First-principles data

formula	system	theory	remark	quadrupole interaction constant C_Q of the ⁷¹Ga nucleus [MHz]
underdense amorphous InGaZnO4 of density 5.24 g/cm³	Ga atom (bonded to 5 O at 1.88 to 2.09 Å), undefected host, quenched structure no. 1	LAK on r²SCAN geometries	such values missed their lab check; a learned potential made the glass; the sign means little, as η is near 1	26.2